| Formula | Symmetry | System | Method | Dilatation ΔV/V [%] |
|---|---|---|---|---|
| CuPt-ordered InAlP₂ | R3m, #160 | at 3 GPa | r2SCAN meta-GGA | -3.486 |